HfN in Fm-3m, free-standing 1.35 nm thick (100) film, 6 atomic layers, 300 K, current along [011] by PBEsol + non-self-consistent spin-orbit coupling on rescaled r2SCAN geometries (remark: not checked against measurements) → conductance per unit width in the ballistic limit (Fermi energy shifted by -0.2 eV) 16.0 G₀/nm, conductance per unit width in the ballistic limit (Fermi energy shifted by -0.1 eV) 15.5 G₀/nm, conductance per unit width in the ballistic limit (Fermi energy shifted by +0.1 eV) 16.1 G₀/nm, conductance per unit width in the ballistic limit (Fermi energy shifted by +0.2 eV) 16.5 G₀/nm
Pt₂Si in I4/mmm, free-standing (101) slab, 0.66 nm thick,, 6-atomic-layer slab, both surfaces Pt-terminated, unrelaxed spacing of 0.82 Å to the subsurface Si layer, T = 300 K, transport along [010] by r2SCAN (remark: not checked against measurements) → conductance per unit width in the ballistic limit (Fermi energy shifted by -0.2 eV) 4.04 G₀/nm, conductance per unit width in the ballistic limit (Fermi energy shifted by -0.1 eV) 4.09 G₀/nm, conductance per unit width in the ballistic limit (Fermi energy shifted by +0.1 eV) 4.28 G₀/nm, conductance per unit width in the ballistic limit (Fermi energy shifted by +0.2 eV) 4.83 G₀/nm
ZrSi₂ in Cmcm, free-standing (010) slab, 2.48 nm thick,, 16-atomic-layer slab, both surfaces Si-terminated, unrelaxed spacing of 2.14 Å to the subsurface Zr layer, T = 300 K, transport along [001] by RPBE on rescaled r2SCAN geometries (remark: not checked against measurements) → ballistic conductance per unit width 13.9 G₀/nm, Sharvin conductance per unit cross section GSh/A 0.431 ×10¹⁵ S/m², ballistic conductance per unit area relative to bulk 1.13, conductivity relative to bulk at the same constant relaxation time 1.00